Computed values

Calculations on monoclinic S8SnTi2Zr (Pm) with LDA yield a calculated Eg of 0.00 eV. Calculations on the neutral V(Al) defect in rhombohedral aluminum nitride (R-3m) (biaxially strained by +0.8% in the (111) plane, cell of 32 atoms) with GGA-PBEsol yield a mean outward relaxation of the nearest neighbours around the defect of 0.090 Å and a maximum host-atom displacement Δr_max of 0.090 Å. Calculations on a (11-20) slab of trigonal zinc silicon nitride (P3m1) (10.7 Å slab) with r²SCAN+D3(BJ) yield a CBM depth below vacuum of 3.76 eV. When Co2CuS4 (Fd-3m) is measured, the density is 4.83 g/cm³ (carrollite, calculated from X-ray cell) and a = 9.46 Å (spinel). Calculations on cubic Co2CuS4 (Fd-3m) with r²SCAN yield a mass density of 4.913 g/cm3, an average nearest-neighbor distance ⟨dNN⟩ of 2.242 Å, a unit cell dimension a of 9.425 Å, a mean Co–neighbor distance (4 nearest neighbors) of 2.248 Å and a mean Cu–neighbor distance (4 nearest neighbors) of 2.239 Å. Calculations on a (001) slab of cubic zirconium oxysulfide (P2_13) (11.4 Å slab) with RPBE (remark: doubtful: it includes the strain energy of another functional's geometry) yield a γ_surf of 1.45 J/m². Calculations on a (11-20) slab of akimotoite (magnesium metasilicate) (4.7 Å slab) with HSEsol yield a CBM depth below vacuum of 2.23 eV. Calculations on tetragonal AsGaMo (I4mm) with r²SCAN yield a density of states within about 0.2 eV of the Fermi energy of 0.167 states/eV per atom and an average electron speed at the Fermi level of 3.721 10⁵ m/s. Calculations on a neutral N vacancy (site 2 of 2) in β-Ge3N4 (P63/m) (28-atom cell) with GGA-PBEsol yield a mean outward relaxation of the nearest neighbours around the defect of -0.095 Å and a maximum host-atom displacement Δr_max of 0.119 Å.